Simulation summary

## monoclinic Ni3Pd3Sn2 [P21/m, monoclinic], (2,2) superlattice
GGA-PBEsol results
formation enthalpy: -0.3 eV per atom